Calculated properties

LaMnInSe3 [Cmcm, no. 63] by r²SCAN+rVV10 → average QTAIM charge of La 1.82 e, average QTAIM charge of Mn 1.01 e, average QTAIM charge of In 0.65 e, average QTAIM charge of Se -1.16 e
NiPd(BO3)2 [R-3, no. 148] by r²SCAN+U → average QTAIM charge of Ni 1.44 e, average QTAIM charge of Pd 1.59 e, average QTAIM charge of B 2.42 e, average QTAIM charge of O -1.31 e
RbK2MnBr6 [P21/c, no. 14] by r²SCAN+U+rVV10 → average QTAIM charge of Rb 0.84 e, average QTAIM charge of K 0.85 e, average QTAIM charge of Mn 1.46 e, average QTAIM charge of Br -0.67 e
CaYAgSe3 [P21/m] by r²SCAN → average QTAIM charge of Ag 0.11 e, average QTAIM charge of Ca 1.54 e, average QTAIM charge of Y 1.96 e, average QTAIM charge of Se -1.20 e
BaMg2Ag [R3m, no. 160] by r²SCAN → average QTAIM charge of Ba 1.11 e, average QTAIM charge of Mg 0.84 e, average QTAIM charge of Ag -2.80 e
Na2ZnSi2O6 [C2/c, no. 15] by r²SCAN → average QTAIM charge of Na 0.89 e, average QTAIM charge of Zn 1.34 e, average QTAIM charge of Si 3.32 e, average QTAIM charge of O -1.63 e
CaPtCuAl5 [Imm2, no. 44] by r²SCAN → average QTAIM charge of Ca 1.41 e, average QTAIM charge of Pt -4.28 e, average QTAIM charge of Cu -2.93 e, average QTAIM charge of Al 1.16 e
TiV4Al5 [P4/mmm, no. 123] by r²SCAN → average QTAIM charge of Ti 0.71 e, average QTAIM charge of V 0.25 e, average QTAIM charge of Al -0.34 e
C10H14O3Se [P-1, no. 2] by r²SCAN+rVV10 → average QTAIM charge of C 0.26 e, average QTAIM charge of H 0.05 e, average QTAIM charge of O -1.14 e, average QTAIM charge of Se 0.03 e
AlAm3S6 [Cmc21, no. 36] by r²SCAN → average QTAIM charge of Al 2.35 e, average QTAIM charge of Am 1.80 e, average QTAIM charge of S -1.29 e
LaMgCo [Cmcm, no. 63] by r²SCAN → average QTAIM charge of La 1.14 e, average QTAIM charge of Mg 0.08 e, average QTAIM charge of Co -1.22 e
KCu2IBrCl [P21/m] by r²SCAN+rVV10 → average QTAIM charge of K 0.86 e, average QTAIM charge of Cu 0.43 e, average QTAIM charge of I -0.36 e, average QTAIM charge of Br -0.64 e, average QTAIM charge of Cl -0.72 e
Sc2Pt3Ge2 [Pbam, no. 55] by r²SCAN → average QTAIM charge of Sc 1.67 e, average QTAIM charge of Pt -1.15 e, average QTAIM charge of Ge 0.05 e
Nb2NiSe5 [Cmcm, no. 63] by r²SCAN+rVV10 → average QTAIM charge of Ni 0.09 e, average QTAIM charge of Nb 1.66 e, average QTAIM charge of Se -0.68 e
Y2RhIr3Ge4 [P-4m2, no. 115] by r²SCAN → average QTAIM charge of Y 1.83 e, average QTAIM charge of Rh -0.61 e, average QTAIM charge of Ir -1.35 e, average QTAIM charge of Ge 0.25 e
PbVO3 [P4mm] by r²SCAN+U → average QTAIM charge of Pb 1.41 e, average QTAIM charge of V 2.13 e, average QTAIM charge of O -1.18 e